Calculated properties

compound & symmetry & method & field gradient Vzz (Co) [×10²¹ V/m²] & field gradient's asymmetry (Co) & quadrupole coupling size (Co) [MHz] & highest NQR line (Co) [MHz] \\
\hline
La7CoCl12 & R-3 & r2SCAN+rVV10 & 0.37 & 0.00 & 3.73 & 0.798 \\